Calculated properties

Task: estimate the DFT (r2SCAN) result for the V_Zn[0] defect (6-fold site) in Sr3Zn8Ga3 (P-1, triclinic) (supercell size: 28 atoms, reference: pure elements).
Answer: E_form 0.71 eV